Computed values

rhombohedral LaAlO3 (space group R-3c), Si on O's site
functional: r2SCAN with HSE06 band edges
remark: r2SCAN misplaces the host's 4f levels; an unsure finite-size correction; a charge may not be stable; the host's gap may be too narrow
(4+/3+) charge transition level above the VBM: 3.20 eV
(4+/3+) charge transition level below the CBM: 2.12 eV

β-Si3N4(0001) with NH2 and NH coverages of 6.0 and 6.0 nm⁻², band of the antisymmetric N-H stretch of NH2 bonded to Si (one mode per cell) at the reacting site after the step N-HfCl(NH2)2* + NH3 → N-Hf(NH2)3* + HCl (earlier: HfCl4 binds at N-H and loses Cl as HCl, then NH3 replaces the grafted group's Cl with NH2, releasing HCl (twice)), in-plane cell area of 1.5 nm²
functional: r2SCAN+rVV10
remark: not checked against measurements; the product may have lower forms
infrared intensity per cell for polarization perpendicular to the surface: 0.5 km/mol

reaction Rh(EtCp)(chd)* + O* → Rh(chd)* + cyclo[C(CH2CH3)CH(O)CHCHCH]* on Rh(100), chd: 1,3-cyclohexadiene
functional: rev-vdW-DF2
remark: this method missed its lab check; the path may rise further; only an estimate, as no saddle converged
activation energy relative to the separately adsorbed reactants: 0.53 eV

clean GaN(10-10) slab, F atom (in F3S; bonded to S; F-S 1.67 Å) of reacted SF6 (split into F3S (on N), F (on N) and 2 × F (on Ga)), surface coverage 1.01 nm⁻²
functional: r2SCAN ΔSCF on r2SCAN+rVV10 geometries
remark: not checked against measurements; other products may be lower
F 1s binding energy shift relative to F bonded to S in gas-phase SF6: -5.11 eV
ΔBE_initial(F 1s) vs. F bonded to S in SF6(g): -2.53 eV
final-state relaxation contribution to the F 1s chemical shift from fluorine bonded to sulfur in the free SF6 molecule: -2.58 eV